Simulation summary

Calculations on CuPt2AgAl4 [#65] (with the lattice vectors of CuPt2NiAl4) with DFT (PBEsol) yield a density of states within about 0.2 eV of the Fermi energy of 0.232 states/eV per atom.
Calculations on Mg2Ag3Cd3 [#187] (uniaxial [1-100] strain of +0.8%) with PET-OMAD-S (machine-learned potential) yield a strain energy Es of 0.296 meV/atom and a uniaxial normal stress (compression negative) of 0.634 GPa.
Calculations on Nb2Rh2AlSb [I-42d] with PET-OMAD-S (machine-learned potential) (remark: without LO-TO splitting) yield a highest-frequency Γ mode without LO–TO splitting of 326 cm-1.
With DD-r²SCANH, we obtain for C6H4Br2O2S [#7] (-1% biaxial strain parallel to (001)) a calculated lowest direct band-gap energy E_dir of 5.623 eV.
With r2SCAN meta-GGA, we obtain for In2AsP [#123] (strained +1.5% in shear between [001] and [110]) (remark: doubtful) an avg. Fermi velocity vF of 6.340 10⁵ m/s.
Calculations on In5Ga3Te8 [#6] with DFT (PBEsol) yield a lattice parameter a of 4.403 Å, a b-axis lattice constant of 4.315 Å, a lattice parameter c of 23.33 Å, a crystal density of 6.758 g/cm^3, a mean nearest-neighbour (NN) spacing of 2.803 Å and a lattice angle β of the conventional cell of 90.06 degrees.
Calculations on Cd5HgS3Te3 [#8] ((001) plane strained biaxially by +1.6%, remaining dimensions unchanged) with HLE17 yield a direction-averaged hole mass mh (harmonic mean) of 0.344 mₑ.
With HSE06+D3, we obtain for Sb2AsS2 [#12] ((001) plane strained biaxially by +2.25%, remaining dimensions unchanged) a mean nearest-neighbour (NN) spacing of 2.448 Å, a shortest S–neighbor distance in the first coordination shell of 2.422 Å and a distance from sulfur to the furthest atom in its first coordination sphere of 2.715 Å.